Q: What does PBE+D3(BJ) give for tetragonal O1 Sb2 Se2 (P4/nmm, tetragonal) (-3% uniaxial strain parallel to [100])?
A: The strain energy E_s is 4.627 meV atom⁻¹ and the σ (uniaxial, tension positive) is -1.499 GPa.

Task: estimate the PET-OMAD-S (machine-learned potential) result for orthorhombic Ge1 O4 W1 (Pnna, orthorhombic) (under biaxial strain of -0.5% in the (010) plane).
Answer: strain energy E_s 0.413 meV atom⁻¹ and average in-plane stress (σ_xx + σ_yy)/2 (tensile > 0) -1.012 GPa

Q: What does DFT (PBEsol) give for orthorhombic Ba2 Cu3 La1 O7 (Pmmm, orthorhombic) (under biaxial strain of +1.6% in the (001) plane)?
A: The strain energy E_s is 5.312 meV atom⁻¹ and the average in-plane stress (σ_xx + σ_yy)/2 (tensile > 0) is 4.115 GPa.

Q: What does r2SCAN meta-GGA give for trigonal Si3 Sn1 (P3m1, trigonal) (under biaxial strain of +1.6% in the (0001) plane)?
A: The strain energy E_s is 6.772 meV atom⁻¹ and the average in-plane stress (σ_xx + σ_yy)/2 (tensile > 0) is 2.791 GPa.

Task: estimate the rigid-ion Morse (force field) result for orthorhombic Ge1 O8 Si1 Sn2 (Cmm2, orthorhombic) (under biaxial strain of -1.2% in the (010) plane).
Answer: strain energy E_s 5.317 meV atom⁻¹ and average in-plane stress (σ_xx + σ_yy)/2 (tensile > 0) -7.031 GPa

Task: estimate the SevenNet-0 (machine-learned potential) result for Sr2HfTiO6 (Amm2) (-2.4% biaxial strain in the (010) plane, other dimensions held).
Answer: strain energy E_s 16.89 meV atom⁻¹ and average in-plane stress (σ_xx + σ_yy)/2 (tensile > 0) -9.008 GPa

Q: What does PBE+D3(BJ) give for K2BiSbF12 (Cmmm) (-1.5% uniaxial strain along [100])?
A: The strain energy E_s is 0.322 meV atom⁻¹ and the σ (uniaxial, tension positive) is -0.411 GPa.

Task: estimate the PET-OMat-S (machine-learned potential) result for tetragonal C1 Hf5 N4 (I4/mmm, tetragonal) (-4.5% uniaxial strain parallel to [110]).
Answer: strain energy E_s 44.30 meV atom⁻¹ and σ (uniaxial, tension positive) -29.12 GPa

Task: estimate the PET-OMat-S (machine-learned potential) result for LiNbO3-type LiTaO3 (under biaxial strain of -1.2% in the (0001) plane).
Answer: strain energy E_s 2.271 meV atom⁻¹ and average in-plane stress (σ_xx + σ_yy)/2 (tensile > 0) -2.825 GPa

Task: estimate the DFT (PBEsol) result for SiGe (P3m1) (+0.75% biaxial strain in the (0001) plane).
Answer: strain energy E_s 1.448 meV atom⁻¹ and average in-plane stress (σ_xx + σ_yy)/2 (tensile > 0) 1.424 GPa

Q: What does PET-OMat-S+D3(BJ) (machine-learned potential) give for CdCl2 (R-3m) (-1.5% biaxial strain in the (0001) plane)?
A: The strain energy E_s is 2.398 meV atom⁻¹ and the average in-plane stress (σ_xx + σ_yy)/2 (tensile > 0) is -1.039 GPa.

Q: What does PET-MAD-S 1.6+D3(BJ) (machine-learned potential) give for Mg6ZnO7 (R-3m) (+1.2% biaxial strain in the (0001) plane)?
A: The strain energy E_s is 3.322 meV atom⁻¹ and the average in-plane stress (σ_xx + σ_yy)/2 (tensile > 0) is 4.673 GPa.

Q: What does DFT-LDA give for trigonal Ga1 In3 Se4 (P3m1, trigonal) (+0.5% uniaxial strain parallel to [0001])?
A: The strain energy E_s is 0.070 meV atom⁻¹ and the σ (uniaxial, tension positive) is 0.160 GPa.

Task: estimate the PET-OMAD-S (machine-learned potential) result for NiAs-type MoN (P63/mmc) (+1% uniaxial strain along [1-100]).
Answer: strain energy E_s 1.106 meV atom⁻¹ and σ (uniaxial, tension positive) 3.634 GPa

Q: What does DFT (PBEsol) give for cubic F6 Ni1 Rb2 (Fm-3m, cubic) (under biaxial strain of +1% in the (001) plane)?
A: The strain energy E_s is 0.024 meV atom⁻¹ and the average in-plane stress (σ_xx + σ_yy)/2 (tensile > 0) is 0.335 GPa.

Q: What does PET-MAD-S 1.6 (machine-learned potential) give for a sheet of Hf1 S4 Sn1 (uniaxially strained by +1.5% along a shortest lattice vector)?
A: The strain energy E_s is 1.919 meV atom⁻¹ and the σ_2D (uniaxial, tensile positive) is 1.053 N/m.

Q: What does MACE-MPA-0 (machine-learned potential) give for monoclinic Ag2 Co1 Cu1 (P2/m, monoclinic) (under biaxial strain of -1.6% in the (010) plane)?
A: The strain energy E_s is 4.843 meV atom⁻¹ and the average in-plane stress (σ_xx + σ_yy)/2 (tensile > 0) is -3.286 GPa.

Q: What does DFT (PBE) give for TaVN2 (P-6) (+1.5% uniaxial strain along [0001])?
A: The strain energy E_s is 3.938 meV atom⁻¹ and the σ (uniaxial, tension positive) is 8.309 GPa.

Q: What does DFT (PBE) give for monoclinic O3 Sn1 Zn1 (P2/c, monoclinic) (under biaxial strain of -3% in the (001) plane)?
A: The strain energy E_s is 16.76 meV atom⁻¹ and the average in-plane stress (σ_xx + σ_yy)/2 (tensile > 0) is -7.831 GPa.

Task: estimate the r2SCAN meta-GGA result for monoclinic Bi3 Li2 Na1 S6 (C2/m, monoclinic) (under biaxial strain of +1.5% in the (010) plane).
Answer: strain energy E_s 2.714 meV atom⁻¹ and average in-plane stress (σ_xx + σ_yy)/2 (tensile > 0) 1.265 GPa

Task: estimate the DFT (PBEsol) result for trigonal Ge3 Si1 Sn2 (P3m1, trigonal) (under biaxial strain of -1.5% in the (0001) plane).
Answer: strain energy E_s 6.011 meV atom⁻¹ and average in-plane stress (σ_xx + σ_yy)/2 (tensile > 0) -2.355 GPa

Task: estimate the PET-OMat-S (machine-learned potential) result for HfSiO4 (Cmmm) (-1.5% uniaxial strain along [001]).
Answer: strain energy E_s 2.631 meV atom⁻¹ and σ (uniaxial, tension positive) -5.568 GPa

Q: What does REBO (force field) give for a sheet of Mo1 S2 (in-plane ε_xx = ε_yy = +0.8%)?
A: The strain energy E_s is 2.283 meV atom⁻¹ and the average in-plane stress (tensile positive) is 1.555 N/m.

Q: What does PET-OMat-S (machine-learned potential) give for WMoN2 (P-3m1) (+1.8% shear strain between [0001] and [11-20])?
A: The strain energy E_s is 3.013 meV atom⁻¹ and the shearing stress (τ) is 5.162 GPa.